Calculated properties

Experiment gives TiO2 (P42/mnm) a density of 4.25 g/cm³ (rutile, synthetic) and a cohesive energy of 6.63 eV per atom (rutile).
Q: What does r²SCAN give for rutile TiO2?
A: The ρ is 4.25 g/cm^3 and the crystal binding energy relative to isolated atoms is 6.77 eV per atom.

In the lab, K2PtI6 (Fm-3m) shows a density of 4.96 g/cm³ (298 K).
Q: What does r²SCAN+rVV10 give for K2PtI6 in No. 148?
A: The ρ is 5.09 g/cm^3, the energy above the convex hull of competing phases is 5 meV atom⁻¹ and the crystal binding energy relative to isolated atoms is 2.72 eV per atom.

Q: What does r²SCAN+rVV10 give for GdLuCu2Se4 in P2/m?
A: The ρ is 7.11 g/cm^3, the energy above the convex hull of competing phases is 11 meV atom⁻¹ and the crystal binding energy relative to isolated atoms is 4.88 eV per atom.

Q: What does r²SCAN+D4 give for P4S5I2 in No. 1?
A: The ρ is 2.67 g/cm^3.